{"formula": "tungsten carbide", "sg": "P-6m2, hexagonal", "case": "chlorine trapped by the tungsten vacancy", "xc": "RPBE on rescaled r2SCAN geometries", "remark": "not checked against measurements; the small cell strains the interstitial, raising its energy", "log10 of the vacancies per host atom needed to trap half of the Cl (100 °C)": -84.6, "log10 of the vacancies per host atom needed to trap half of the Cl (400 °C)": -47.1, "log10 of the vacancies per host atom needed to trap half of the Cl (800 °C)": -29.6}
{"formula": "zirconium disilicide", "sg": "Cmcm, orthorhombic", "case": "chlorine trapped by the silicon vacancy, minimum-energy site among the crystallographically distinct Si positions", "xc": "RPBE on rescaled r2SCAN geometries", "remark": "not checked against measurements; includes the vacancy's move to another kind of site", "log10 of the vacancies per host atom needed to trap half of the Cl (100 °C)": -47.4, "log10 of the vacancies per host atom needed to trap half of the Cl (400 °C)": -26.4, "log10 of the vacancies per host atom needed to trap half of the Cl (800 °C)": -16.6}
{"formula": "titanium", "sg": "P6_3/mmc, hexagonal", "case": "one chlorine atom captured by a single vacancy", "xc": "PBEsol on rescaled r2SCAN geometries", "remark": "not checked against measurements", "log10 of the vacancies per host atom needed to trap half of the Cl (100 °C)": -15.6, "log10 of the vacancies per host atom needed to trap half of the Cl (400 °C)": -9.2, "log10 of the vacancies per host atom needed to trap half of the Cl (800 °C)": -6.2}